Computed values

compound; symmetry; functional; permittivity at 633 nm (ε1); permittivity at 633 nm (ε2)
VRh4Pt; Cmmm; DFT-r2SCAN; -27; 46
InY2; P63/mmc; DFT-r2SCAN; 0.26; 15
CuPt4La2Si3; P-4m2; DFT-r2SCAN; 0.44; 14
BaSr2In3; P4/mmm; DFT-r2SCAN; -6.5; 13
GaFe3N; R-3m; DFT-r2SCAN; 4.3; 18
Sc4GeSe3; Cmmm; DFT-r2SCAN; 6.1; 8.1
AuCu2Pt; P4/mmm; DFT-r2SCAN; -11; 19
FeV3; P4/mmm; DFT-r2SCAN; -1.4; 26
Al11Ca; I41/amd; DFT-r2SCAN; -41; 24
Ti2RhGa2; P4/mbm; DFT-r2SCAN; 7.7; 29
Sr2Pd2Ga3; C2/m; DFT-r2SCAN; -3.7; 14
Hf2ZrRu; P4/mmm; DFT-r2SCAN; 1.1; 23